| compound | system | theory | remark | result |
|---|---|---|---|---|
| otherwise H-terminated Ge(110) | reaction CH3* + H* → CH4(g) (recombinative desorption) at two bonded surface atoms (Ge-CH3 and Sn-H), 1.36 nm² supercell | HSE06-D3(BJ)//r2SCAN+rVV10 with a ωB97M-V cluster correction | not checked against measurements; the surface rearranged as it relaxed | reaction energy (to the separated products) 0.74 eV; reaction energy (to the adsorbed products, before desorption) 0.55 eV; desorption energy of the gaseous product 0.19 eV |
| the reaction NH* + O* → OH* + N* on Si-terminated hexagonal MoSi2(10-11) | - | r2SCAN+rVV10//rev-vdW-DF2 | not checked against measurements | reaction energy (each species adsorbed separately) 0.89 eV |
| Pt(CH$_{2}$CHCH$_{2}$)(CH$_{2}$CCH$_{2}$)* dissociation into Pt(CH$_{2}$CHCH$_{2}$)* and CH$_{2}$CCH$_{2}$* on Pt(111) | - | rev-vdW-DF2 | this method puts whole depositions too far uphill | reaction energy (each species adsorbed separately) -0.05 eV |
| Si(111) surface with each topmost Si atom bonded to one H atom | etch step (*Si)3Si• + Br2(g) → (*Si)3SiBr + Br(g) (the dangling bond taking Br from Br2), cell area 1.15 nm² | RPBE//r2SCAN+rVV10 | not checked against measurements; without the halogen atom's spin-orbit coupling | reaction energy (from the separated reactants to the separated products) -1.12 eV; reaction energy (from the separated reactants to the adsorbed products, before desorption) -1.35 eV |
| clean Ru(0001) surface | reaction HfCp2Cl2 → C10H9Cl2Hf* + H* (by C-H scission; HfCp2Cl2 = dichlorobis(cyclopentadienyl)hafnium) at a full inhibitor layer of butanethiol (bound by BuSH → C4H9S* + ½ H2; 5.7 per nm²), less one molecule per cell,, surface cell area 1.57 nm² | optB88-vdW//r2SCAN+rVV10 | not checked against measurements | reaction energy (from the separated reactants to the adsorbed products) 0.55 eV |
| amorphous SiO$_{2}$ surface bearing 4.1 OH groups per nm² | reaction O-H* + O-Ru(EtCp)* → (O)2Ru* + EtCpH (later ligand exchange; following O-H* + Ru(EtCp)(dmpd) → O-Ru(EtCp)* + Hdmpd; the grafted Ru is bonded to one O and one OH of the surface; dmpd = 2,4-dimethylpentadienyl), 1.45 nm² supercell | HSE06-D3(BJ)//r2SCAN+rVV10 | not checked against measurements; one patch of a glass that a learned potential made | reaction energy (to the separated products, at the best site found) 3.96 eV |
| reaction N2* → 2 N* on Ru/Si-terminated CsCl-type RuSi(110) | - | r2SCAN+rVV10//rev-vdW-DF2 | not checked against measurements | reaction energy (each species adsorbed separately) 0.26 eV |
| elementary step Cu(cyclo[CH$_{2}$CH$_{2}$CHCHCH$_{2}$CHCHCH])(ads) → Cu(ads) + cyclo[CH$_{2}$CH$_{2}$CHCHCH$_{2}$CHCHCH](ads) on the Cu(111) surface | - | rev-vdW-DF2 | this method puts whole depositions too far uphill | reaction energy (each species adsorbed separately) 0.41 eV |
| elementary step SiClCH3* + * → SiCH3* + Cl* on Ir(111) | - | rev-vdW-DF2 | not checked against measurements | reaction energy (each species adsorbed separately) -0.24 eV |
| the reaction SiCl2CH3* → SiClCH3* + Cl* on W(110) | - | optB88-vdW//rev-vdW-DF2 | not checked against measurements | reaction energy (each species adsorbed separately) -0.34 eV |
| OH- and NH-terminated β-Si$_{3}$N$_{4}$(0001) (6.0 OH/nm², 6.0 NH/nm²) | reaction O-H* + HfCp2Cl2 → O-Hf(C5H5)Cl2* + CpH (HfCp2Cl2 = dichlorobis(cyclopentadienyl)hafnium), surface cell area 1.50 nm² | HSE06-D3(BJ)//r2SCAN+rVV10 | not checked against measurements; the slab has a lower form | reaction energy (from the separated reactants to the adsorbed products) -0.72 eV; reaction energy (from the separated reactants to the separated products) -0.58 eV; desorption energy of the gaseous product 0.14 eV |
| decomposition of surface-bound MoOCl to surface-bound MoO and chlorine adatom on Mo(321) | - | r2SCAN+rVV10//rev-vdW-DF2 | this method puts whole depositions too far uphill | reaction energy (each species adsorbed separately) -0.52 eV |